| crystal | symmetry | system | lab value | method | remark | result |
|---|---|---|---|---|---|---|
| rubidium sodium manganese oxide (Rb<sub>2</sub>NaMnO<sub>4</sub>) | P2<sub>1</sub>/m | (010) slab, film thickness 5.9 Å | - | PBEsol | - | surface energy 0.31 J/m2 |
| In<sub>2</sub>Ga<sub>2</sub>B<sub>4</sub>AsP<sub>7</sub> | P1 | - | - | PBEsol | - | average volume per atom 16.7 A^3/atom |
| rubidium beryllium fluoride (RbBeF<sub>3</sub>) | P2<sub>1</sub>2<sub>1</sub>2<sub>1</sub> | (001) slab, film thickness 18.8 Å | - | r²SCAN | - | ionization potential (IP) 7.79 eV |
| Ti-Nb-Ru-Al compound Ti<sub>2</sub>NbRuAl<sub>4</sub> | Pmmm | neutral H in an interstitial position, 32-atom supercell | - | LDA | - | electronic density of states near the Fermi level (within about 0.4 eV) 0.636 states/eV per atom |
| Al<sub>6</sub>P<sub>5</sub>Sb | C2 | - | - | MACE-MPA-0+D3(BJ) (machine-learned potential) | - | softest optical mode frequency at q = 0 (negative if unstable) 99.12 cm^-1 |
| Ti-Cu compound Ti<sub>3</sub>Cu | Pm-3n | - | - | r²SCAN | - | electronic density of states near the Fermi level (within about 0.4 eV) 1.127 states/eV per atom |
| FeNiGe | P63/mmc | - | - | optB88-vdW | not the ground state | electronic density of states near the Fermi level (within about 0.2 eV) 1.016 states/eV per atom; spin polarization near the Fermi level -57.14 %; largest atomic spin magnetic moment 2.270 μ_B |
| Hg2SeS | Cm | - | - | MACE-MPA-0 (machine-learned potential) | - | ΔE<sub>f</sub> -0.17 eV atom⁻¹ |
| Ca-Ag-Zn-Al compound Ca<sub>2</sub>Ag<sub>4</sub>Zn<sub>3</sub>Al | C222 | - | - | MGGAC | doubtful | electronic density of states near the Fermi level (within about 0.4 eV) 0.399 states/eV per atom |
| LaYAgZn | P4mm | (110) surface, 5.1 Å film | - | r²SCAN+SOC | doubtful: it includes the strain energy of another functional's geometry | surface energy 0.99 J/m2 |
| Ir-Sn compound IrSn | P-3m1 | Lu-on-Sn substitution, sublattice concentration 1/18 | - | OFR2 | doubtful: it includes the strain energy of another functional's geometry | substitution energy -0.82 eV |
| hafnium platinum silicide (HfPtSi) | Pnma | Bi-on-Hf substitution, sublattice concentration 1/8 | - | optB88-vdW | doubtful: it includes the strain energy of another functional's geometry | substitution energy 4.81 eV |
| Sr-Mg-Y compound SrMg<sub>4</sub>Y<sub>3</sub> | P4/mmm | Li-on-Mg substitution, sublattice concentration 1/16 | - | HSE06 | - | electronic density of states near the Fermi level (within about 0.4 eV) 0.797 states/eV per atom |
| Ti<sub>3</sub>Ta<sub>3</sub>C<sub>4</sub>Si<sub>2</sub> | P-3m1 | neutral vacancy on the Ta sublattice (6-fold site), 48-atom supercell | - | r²SCAN | - | electronic density of states near the Fermi level (within about 0.4 eV) 0.295 states/eV per atom |
| Zr-Nb-Pd compound Zr<sub>2</sub>Nb<sub>2</sub>Pd | I4/mmm | (101) slab, film thickness 13.1 Å | - | PBEsol | - | electronic density of states near the Fermi level (within about 0.2 eV) 1.001 states/eV per atom |
| Ca3PdIn3Ge2 | P-62m | - | - | PET-OMat-S (machine-learned potential) | - | softest optical mode frequency at q = 0 (negative if unstable) 80.19 cm^-1 |
| Mg-Y-Sc compound Mg<sub>2</sub>Y<sub>3</sub>Sc | - | (101) thin film, ~14 Å slab cut parallel to {301} of the tetragonal parent structure, with In occupying the outermost Mg sites | - | BLYP | - | work function Φ 2.48 eV |
| RaB<sub>2</sub>PbO<sub>6</sub> | R-3 | neutral vacancy on the B sublattice, 30-atom supercell | - | r²SCAN | - | mean outward NN displacement Δr around the defect -0.164 angstrom; largest atomic shift in the host crystal 0.403 angstrom |
| hafnium titanium vanadium nitride (HfTi<sub>3</sub>VN<sub>5</sub>) | Cm | neutral O in an interstitial position, 30-atom supercell, elemental reference states | - | PBEsol | - | E<sub>f</sub> 1.41 eV |
| Ge3S2Se | P21/m | Cl substituting for S (site 2 of 2), 1 in 8 | - | r²SCAN+rVV10 | - | unit cell dimension a 5.893 angstrom; b-axis lattice constant 3.659 angstrom; unit-cell edge length c 12.51 angstrom; doped-site bond distance d<sub>avg</sub>, averaged over the 3 nearest neighbours 2.762 angstrom; change in average atomic volume 1.857 % |
| TiIr2RhAl4 | R-3m | (11-20) surface, 4.3 Å film | - | r²SCAN | not the ground state | magnetic moment 0.00 Bohr magnetons per atom |
| bismuth antimonide (BiSb) | R3m | - | - | LDA | - | computed VBM–CBM gap 0.00 eV |
| yttrium vanadium germanide (YVGe) | P4/nmm | (100) slab, film thickness 3.9 Å | - | PBEsol | - | surface energy 1.78 J/m2 |
| YInAl2N4 | I-4 | - | - | HSE06 | - | computed width of the largest electronic gap close to E<sub>F</sub> 3.031 eV; computed HOMO-LUMO gap 3.031 eV |
| indium tin oxide (In<sub>2</sub>SnO<sub>5</sub>) | Cmcm | (001) slab, film thickness 10.5 Å | - | r²SCAN+rVV10 | - | surface energy 1.34 J/m2 |
| Ba-Ca-Mg compound BaCa<sub>2</sub>Mg | P4/mmm | (110) slab, film thickness 11.1 Å | - | r²SCAN | - | average nearest-neighbor distance ⟨d<sub>NN</sub>⟩ 3.562 angstrom; geometric slab thickness excluding atomic radii 9.382 angstrom; separation of the closest pair of atoms 3.332 angstrom |
| MgScNiCu | F-43m | - | - | PET-OMat-S (machine-learned potential) | - | incompressibility 90 GPa |
| hafnium zirconium titanium selenide (Hf<sub>2</sub>Zr<sub>2</sub>TiSe<sub>10</sub>) | Cm | 2D form, 1L | - | PET-OMat-S (machine-learned potential) | doubtful: it includes the strain energy of another functional's geometry | ΔE<sub>f</sub> -1.29 eV atom⁻¹ |
| (010) Sr<sub>3</sub>SeTe<sub>2</sub> surface | Immm | film thickness 13.0 Å | - | HSEsol | - | computed E<sub>g</sub> (direct) 2.562 eV |
| hafnium rhodium carbide (Hf<sub>2</sub>Rh<sub>6</sub>C) | Fm-3m | (111) slab, film thickness 18.3 Å | - | r²SCAN | - | work function Φ 5.16 eV |
| chalcopyrite zinc tin phosphide | I-42d | - | band gap = 1.45 eV (chalcopyrite) | HSE12s+SOC | - | computed width of the largest electronic gap close to E<sub>F</sub> 1.750 eV; computed HOMO-LUMO gap 1.750 eV |
| (10-10) Ba<sub>3</sub>FeSb<sub>2</sub>O<sub>6</sub> surface | P-3m1 | film thickness 5.0 Å | - | PBEsol | not the ground state | surface energy 0.67 J/m2 |